First-principles data

According to r2SCAN with hybrid band edges, GaN with an a-Ga0.9Hf0.1O1.55 overlayer (remark: a learned potential made the glass; this method failed a lab check: barrier for electrons) has a conduction-band offset ΔE_c (Ga0.9Hf0.1O1.55 relative to GaN) of 0.558 eV.
According to r2SCAN with HSE06 band edges, the HfPt3/GaP(001) contact (remark: this method failed its lab check) has an E_c − E_F at the interface of 1.26 eV and an E_F − E_v at the interface of 0.98 eV.